{"formula": "tetragonal CdAsP", "sg": "P41212", "case": "temperature: 300", "xc": "DFT-r2SCAN", "four-phonon contribution to the total scattering rate of heat-carrying phonons at 300 K (BTE, r2SCAN) [%]": 8.8, "cutoff MFP giving half of the total lattice thermal conductivity at 300 K by the BTE with the r2SCAN meta-GGA [nm]": 208.9}
{"formula": "monoclinic Ca12Al8Sb15As", "sg": "Pm", "case": "(100) facet", "xc": "DFT-r2SCAN", "specific surface energy [J m-2]": 0.65}
{"formula": "triclinic Li3ScTiV3Co5Ge5", "sg": "P1", "xc": "r2SCAN+rVV10", "calculated bandgap energy [eV]": 0.96}
{"formula": "tetragonal K2US4", "sg": "I4/mmm", "xc": "DFT-r2SCAN", "mean atomic volume [Å³/atom]": 30.1}